First-principles data

With r2SCAN+rVV10, we obtain for AlPS4 (space group C2/m) an electron effective mass along a of 0.44 m_e, a me* along b of 0.53 m_e and an electron effective mass perpendicular to the ab plane of 2.9 m_e. With r2SCAN+rVV10, we obtain for GeKRbS3 (space group No. 12) a me* along b of 0.74 m_e, an electron effective mass at 21° from c* of 0.80 m_e and an electron effective mass along [10−1] of 2.7 m_e. With r2SCAN+rVV10, we obtain for I8Sn3Sr (space group No. 166) an electron effective mass in the ab plane of 0.32 m_e and an effective electron mass in the c direction of 2.0 m_e. With r²SCAN, we obtain for GdO2SeTb (space group No. 156) an electron effective mass in the ab plane of 0.86 m_e and an effective electron mass in the c direction of 0.94 m_e. With r2SCAN+rVV10, we obtain for C40H26Br2 (space group No. 5) a me* along b of 2.2 m_e and an electron effective mass along a of 8.8 m_e. With r2SCAN+rVV10, we obtain for C30H30ClNO6S (space group No. 1) an effective mass mn* for electrons 5° away from the c axis of 5.6 m_e. Calculations on F18O8Pb7V4 (space group No. 14) with r²SCAN yield a me* along b of 9.1 m_e, an electron mass in a direction 10° away from the perpendicular to the b–c plane of 19 m_e and an effective mass mn* for electrons 10° away from the c axis of 30 m_e. Calculations on Cl6CuMoRb (space group No. 5) with r2SCAN+U+rVV10 yield a me* along b of 12 m_e and an effective electron mass at 8° to the [101] direction of 19 m_e. With r²SCAN, we obtain for Ge2O6Pb (space group No. 162) an electron effective mass in the ab plane of 0.17 m_e and an effective electron mass in the c direction of 0.13 m_e. Calculations on LaLiS3Sr (space group No. 62) with r²SCAN yield a me* along b of 0.62 m_e, an electron effective mass along a of 0.99 m_e and an effective electron mass in the c direction of 1.2 m_e. Calculations on C2H2ClN3 (space group No. 29) with r2SCAN+rVV10 yield an electron effective mass along a of 1.7 m_e, an effective electron mass in the c direction of 1.8 m_e and a me* along b of 2.1 m_e. Calculations on magnesium hafnate (space group No. 63) with r²SCAN yield an electron effective mass along a of 0.41 m_e, an effective electron mass in the c direction of 0.42 m_e and a me* along b of 0.45 m_e. Calculations on Be2Cl8CsSb (space group No. 148) with r2SCAN+rVV10 yield an electron effective mass in the ab plane of 3.9 m_e and an effective electron mass in the c direction of 7.4 m_e. Calculations on Ca5MgS6 (space group No. 12) with r²SCAN yield an effective electron mass at 2° to the [10−1] direction of 0.43 m_e and an electron effective mass perpendicular to that direction of 0.45 m_e. With r2SCAN+rVV10, we obtain for PaScTe4 (space group No. 12) a me* along b of 4.4 m_e and an effective mass mn* for electrons 4° away from the c axis of 18 m_e. With r2SCAN+rVV10, we obtain for Br6GePb2 (space group No. 162) an electron effective mass in the ab plane of 0.31 m_e and an effective electron mass in the c direction of 1.3 m_e.